DFT results

Q: What does G0W0 with the Bethe-Salpeter equation (from r2SCAN) give for monoclinic Y2O2(O2) (C2/m, No. 12)?
A: The energy of the lowest direct exciton by G0W0 and the Bethe-Salpeter equation is 4.85 eV and the calculated binding energy of the exciton that the optical gap counts is 1.86 eV.

Task: estimate the r2SCAN meta-GGA result for hexagonal MnPdAs (P-62m, No. 189).
Answer: gain of a non-collinear order over the lowest collinear one 0.0 meV per magnetic atom, gain of a non-collinear order with the crystal held 0.0 meV per magnetic atom, gain of a non-coplanar order over the lowest flat or collinear one 0.0 meV per magnetic atom, gain of the lowest order found, collinear or not, over the try's own 0.0 meV per magnetic atom, net moment per magnetic atom with spins free to turn 4.07 μB and magnetisation with spins free to turn 0.98 T